DFT results

Compound & Symmetry & System & Theory & Remark & Result \\
\hline
cubic iridium (Ir) & Fm$\bar{3}$m & Ir-site Sc impurity at the 60° dislocation (b = 1/2⟨110⟩), dislocation with b = 1/2⟨110⟩ lying along ⟨110⟩ in the (111) slip plane, defect–image distance 8.1 Å along the line & RPBE on PBEsol geometries & the same calculation in r2SCAN missed its lab check in other metals & defect–dislocation binding energy, positive for attraction 0.88 eV \\
interstitial H near the interface of SiO2 on the polar faces of GaN & - & 4.8 Å into the GaN from interface 2, the N face, (000-1), of GaN against SiO2, bonded to 1 N at charge +1, bonded to 3 Ga at charge -1 & HSE06 & one site in one model; one charge is only metastable; this method missed its lab check; includes rebonding & defect transition level above the valence band of GaN for charge 0 → +1, without lattice relaxation after the transition 0.00 eV; ionic relaxation energy in charge state +1 after a vertical transition from charge state 0 3.80 eV; mass-weighted displacement ΔQ between charge states +1 and 0 7.9 amu^½ Å \\
α-cristobalite SiO$_2$(101) with 4.9 Q³ silanols/nm² & - & O atom (in C8H11O2Si; bonded to C and Si; accepting an H bond from O; one of 2 alike) of the adsorbed product of the step O-H* + SiPh(OMe)3 → O-SiPh(OMe)2* + MeOH, surface coverage 0.61 nm⁻² & r²SCAN on r²SCAN+rVV10 geometries & the product may have lower forms & Bader charge on O in the ground state -1.39 e; final-state partial charge on O from Bader analysis, including the charge of the core hole -0.79 e; ΔN$_{Bader}$ of the adsorbate (core-hole state minus ground state, overestimates charge transfer) 0.10; range (max − min) of O 1s shifts over like atoms in the initial-state approximation 0.10 eV \\
non-crystalline In–Ga–Zn oxide with [In]:[Ga]:[Zn] = 1:3:2 & - & O atom (bonded to 1 Ga and 3 Zn at 1.90 to 2.02 Å), pristine structure from quench run 3 & r²SCAN with semicore states & such values missed their lab check; a learned potential made the glass & ¹⁷O quadrupolar coupling constant C_Q 3.01 MHz \\
clean TiN(100) surface & - & reaction MoO2Cl2 → MoO2Cl* + Cl* at a full inhibitor layer of 1-hexyne (bound by BuCCH → C6H9* + ½ H2; 5.6 per nm²), 1.78 nm² supercell & rev-vdW-DF2//r²SCAN+rVV10 & not checked against measurements; from a constrained structure, not a true saddle; the top may be a constrained point on the way into the layer & apparent activation energy relative to the separated reactants 0.30 eV; change in transition-state energy on inhibition, inhibited minus uninhibited, most favourable site on each surface 3.55 eV \\
Ir(CH$_2$CHCH)(CO)$_3$(ads) → Ir(CO)$_3$(ads) + CH$_2$CHCH(ads) on mixed-terminated (Al/Ir) IrAl(110) & - & - & optB88-vdW//rev-vdW-DF2 & the same calculation in rev-vdW-DF2 missed its lab check & activation energy from the adsorbed reactant 0.32 eV \\
monoclinic (P21/c) HfO$_2$ with La on 6.25% and Ce on 3.12% of cation sites and compensating vacancies on 1.56% of O sites & - & zero stress, one Hf$_{29}$La$_2$CeO$_{63}$ special quasirandom structure (SQS) & r²SCAN+rVV10 & - & average transverse effective charge Z*$_T$ of La 4.28 e; average transverse effective charge Z*$_T$ of Hf 5.14 e; average transverse effective charge Z*$_T$ of Ce 5.41 e; average transverse effective charge Z*$_T$ of O -2.59 e \\
polar orthorhombic (Pca21) Hf0.5Zr0.5O2 with Sc on 6.25% of the cation sites and F on 3.12% of the anion sites & - & stress-free, one quasi-random Hf15Zr15Sc2O62F2 cell, uniform polarization reversal with oxygen crossing the cation planes, through Pbcm & LDA & the same calculation in r2SCAN+rVV10 missed its lab check; real films switch at far lower fields & ideal coercive field from the steepest point of the switching energy profile, forward 15.8 MV/cm; E$_c$ (intrinsic, max. path slope, backward) 15.8 MV/cm \\
NH$_3$/Ru(10$\bar{1}$1) & - & surface cell area 0.93 nm² & r²SCAN+rVV10//rev-vdW-DF2 & at best metastable in rev-vdW-DF2 & average chemisorption or physisorption energy per adsorbate at 7.6 per nm², negative if bound -0.76 eV \\
clean Mo(110) & - & reaction WF4* → WF3* + F* (further dissociation; following WF6 → WF5* + F* and then WF5* → WF4* + F*; the grafted W is bonded to four Mo of the surface), 1.12 nm² surface cell & rev-vdW-DF2//r²SCAN+rVV10 & not checked against measurements & ΔE$_{rxn}$ 0.26 eV; ΔE$_r$ (product at best site found) -0.10 eV \\
clean Co(0001) & - & I atom (bonded to 3 Co of the surface) of reacted EtI (split into C2H5 (on Co) and I (on Co)), surface coverage 1.19 nm⁻² & RPBE ΔSCF on r²SCAN+rVV10 geometries & not checked against measurements; other products may be lower & core-level I 3d5/2 binding-energy shift (relative to I bonded to C in gaseous EtI, after adding the adsorbate-free surface's work function) -1.85 eV \\
Ge-O bond cleavage in GeH$_3$-OH by HCl in aqueous solution & - & associative mechanism, 3 additional explicit waters, preformed etchant complex at 1 mol/L & LC-ωPBE-D3(BJ)/SMD//B3LYP-D4 & this method missed its lab check; no saddle was found, so a constrained structure stands in for it & free energy of the second transition state (Ge–O bond breaking) relative to the isolated reactants at 25 °C -0.2 kJ/mol \\
C-for-N substitution at the (10$\bar{1}$0) 180° domain wall of wurtzite-structure AlN & - & IDB*-type inversion domain wall (zigzag), defect in the -1 charge state, areal defect density 1/185 Å⁻², flat-wall migration & PBEsol on r²SCAN+rVV10 geometries & not checked against measurements; uncorrected for its images' field, which can attract the wall & domain-wall step barrier through the defect, easier direction 5.264 eV; E$_a$ for the wall step through the defect, harder direction 5.340 eV; highest overall energy barrier for domain-wall motion past the defect in the easier direction 5.624 eV; overall DW propagation barrier across the defect site (harder direction) 5.641 eV \\
amorphous InGaZnO$_4$ & - & O atom (neighbours Zn at 1.93 Å (which has 4 O), In at 2.06 Å (6 O), In at 2.12 Å (5 O)), defect-free, melt-quenched sample 2, broadened by 1 eV, energy scale aligned to the experimental peak of ZnO & r²SCAN with a full core hole & such values missed their lab check; a learned potential made the glass & O K-edge onset energy (σ = 0.25 Mb) 531.26 eV; centroid energy of the O K-edge absorption spectrum between 528 and 548 eV 538.30 eV; O K-edge XANES peak energy (peak 1 of 4) 532.8 eV; absorption peak position E$_{peak}$ at the O K edge (peak 2 of 4) 534.1 eV; O K-edge XAS peak energy E$_{peak}$ (3rd of 4) 537.7 eV; O K-edge XAS peak position (4th of 4 peaks) 546.6 eV \\
diamond cubic Si & Fd-3m & interstitial Au, charge 0, spin 1/2, about Td symmetry, nucleus: Si with 4 Si at 2.36 Å, 7.08 Å from the atom with the most spin, mean of 4 alike & DD-PBE0 on HSE06 geometries & this charge is never the stable one; probably depends on the cell's size & ∫(ρ↑ − ρ↓) dV over the atom's Voronoi cell 0.001 electrons \\
cubic trinickel silicide (Ni$_3$Si) & Pm$\bar{3}$m & O interstitial (O$_{i}$), ground-state configuration, O adjacent to 1 Si and 3 Ni & r2SCAN & - & q$_{Bader}$(O) -1.30 e; Bader atomic volume of oxygen 8.0 Å³ \\